Calculated properties

Compound & Symmetry & Case & Method & Remark & Result \\
\hline
AuAsS & Pca2_1 & +3% biaxial strain in the (001) plane & rev-vdW-DF2 & - & E_strain 12.01 meV per atom; ⟨σ∥⟩ (tension positive) 2.810 GPa \\
SnIn5Sb2AsTe & P1 & +3% biaxial strain in the (001) plane & DFT-PBEsol & - & E_strain 11.65 meV per atom; ⟨σ∥⟩ (tension positive) 1.833 GPa \\
HfZr3Se12 & Cm & +1.5% uniaxial strain along [010] & SevenNet-0+D3(BJ) (machine-learned potential) & - & E_strain 0.930 meV per atom; tension-positive uniaxial stress 0.893 GPa \\
rock-salt NbC & Fm-3m & +3.38% shear strain between [110] and [001] & DFT-HSE06 & - & E_strain 8.341 meV per atom; shearing stress 6.662 GPa \\
Ga2La & P6/mmm & +1% uniaxial strain along [1-100] & PET-OMat-S (machine-learned potential) & - & E_strain 0.868 meV per atom; tension-positive uniaxial stress 1.159 GPa \\
dolomite-type CdMgC2O6 & - & -1.5% uniaxial strain along [11-20] & MACE-MPA-0 (machine-learned potential) & - & E_strain 1.127 meV per atom; tension-positive uniaxial stress -2.230 GPa \\
W2NbTa & Pmmm & +3% biaxial strain in the (001) plane, other dimensions held & SevenNet-0 (machine-learned potential) & - & E_strain 44.81 meV per atom; ⟨σ∥⟩ (tension positive) 12.95 GPa \\
K2NiF4-type Ca2GeO4 & I4/mmm & -0.75% biaxial strain in the (100) plane & rigid-ion Morse (force field) & - & E_strain 1.239 meV per atom; ⟨σ∥⟩ (tension positive) -2.285 GPa \\
TiLi2Ag2S4 & I-42m & +2% uniaxial strain along [001] & PET-OMat-S (machine-learned potential) & - & E_strain 0.832 meV per atom; tension-positive uniaxial stress 0.659 GPa \\
AlB2-type CrB2 & - & +1.5% biaxial strain in the (0001) plane & PET-OMat-S (machine-learned potential) & - & E_strain 5.756 meV per atom; ⟨σ∥⟩ (tension positive) 8.141 GPa \\
Al4CuCo2Ru & I4/mmm & -1.5% biaxial strain in the (001) plane & PET-OMat-S (machine-learned potential) & - & E_strain 3.435 meV per atom; ⟨σ∥⟩ (tension positive) -2.965 GPa \\
URhGa5 & P4/mmm & +2.4% uniaxial strain along [100], other dimensions held & MACE-MPA-0 (machine-learned potential) & - & E_strain 6.131 meV per atom; tension-positive uniaxial stress 4.344 GPa \\
Sc5Ge3 & P6_3/mcm & +1.6% uniaxial strain along [1-100] & PET-OMAD-S (machine-learned potential) & - & E_strain 2.591 meV per atom; tension-positive uniaxial stress 2.641 GPa \\
HfSi5N8 & I-4 & +3% biaxial strain in the (001) plane, other dimensions held & PET-OMat-S (machine-learned potential) & - & E_strain 29.29 meV per atom; ⟨σ∥⟩ (tension positive) 13.81 GPa \\
SnZrLaKO6 & I-4 & -1% biaxial strain in the (110) plane & DFT-PBEsol & - & E_strain 3.131 meV per atom; ⟨σ∥⟩ (tension positive) -3.535 GPa \\
Heusler SnCuNi2 & - & +0.75% uniaxial strain along [001] & SevenNet-l3i5 (machine-learned potential) & - & E_strain -0.054 meV per atom; tension-positive uniaxial stress -0.186 GPa \\
Sn4SiCGe4 & P1 & +0.5% biaxial strain in the (001) plane & DFT-r2SCAN & - & E_strain 0.398 meV per atom; ⟨σ∥⟩ (tension positive) 0.629 GPa \\
RbSeO2F & P2_1/m & +1.6% biaxial strain in the (001) plane & DFT-PBEsol & - & E_strain 0.898 meV per atom; ⟨σ∥⟩ (tension positive) 0.671 GPa \\
ZnCl2 & - & two-dimensional structure, +0.75% biaxial strain in its plane & PET-OMAD-S (machine-learned potential) & - & E_strain 0.695 meV per atom; average in-plane stress (tensile positive) 0.408 N/m \\
TiPd2 & I4/mmm & -1.5% uniaxial strain along [100] & MEAM (force field) & - & E_strain 0.623 meV per atom; tension-positive uniaxial stress -0.849 GPa \\
rutile SnO2 & P4_2/mnm & +1.6% uniaxial strain along [110] & rVV10 & - & E_strain 2.936 meV per atom; tension-positive uniaxial stress 4.757 GPa \\
montroydite (HgO) & Pnma & +0.75% uniaxial strain along [100] & rev-vdW-DF2 & - & E_strain 0.243 meV per atom; tension-positive uniaxial stress 0.622 GPa \\
B2 MnNi & Pm-3m & -2% uniaxial strain along [001] & DFT-HSE06 & doubtful & E_strain 1.878 meV per atom \\
SnTa2ZrSe8 & P2/m & +2% uniaxial strain along [010], other dimensions held & rev-vdW-DF2 & - & E_strain 2.560 meV per atom; tension-positive uniaxial stress 1.695 GPa \\
Mo4Ta2C3 & C2/m & -2.4% biaxial strain in the (001) plane, other dimensions held & MACE-MPA-0 (machine-learned potential) & - & E_strain 31.40 meV per atom; ⟨σ∥⟩ (tension positive) -17.71 GPa \\
NaCsBr2 & P4/nmm & -0.75% biaxial strain in the (001) plane & DFT-r2SCAN & - & E_strain 0.601 meV per atom; ⟨σ∥⟩ (tension positive) -0.303 GPa \\
RuIn3 & P42/mnm & +1% uniaxial strain along [100] & DFT-r2SCAN & - & E_strain 0.835 meV per atom; tension-positive uniaxial stress 1.203 GPa \\
TaW5Mo & Fmm2 & -4.5% biaxial strain in the (001) plane & EAM (force field) & - & E_strain 120.2 meV per atom; ⟨σ∥⟩ (tension positive) -28.83 GPa \\
Cd3HgS4 & R3m & +1% biaxial strain in the (11-20) plane & SevenNet-0 (machine-learned potential) & - & E_strain 1.017 meV per atom; ⟨σ∥⟩ (tension positive) 0.642 GPa \\
RaMoF6 & R-3m & +2% biaxial strain in the (11-20) plane, other dimensions held & DFT-r2SCAN & doubtful: the cells may be in different spin or electronic states, so their differences needn't come from the stated change & E_strain -14.87 meV per atom \\
TiRuBr6 & P-31m & +0.5% biaxial strain in the (0001) plane & rev-vdW-DF2 & - & E_strain -0.012 meV per atom; ⟨σ∥⟩ (tension positive) 0.153 GPa \\
CaSr5O6 & C2/m & -3% biaxial strain in the (010) plane & DFT-r2SCAN & - & E_strain 20.22 meV per atom; ⟨σ∥⟩ (tension positive) -6.516 GPa \\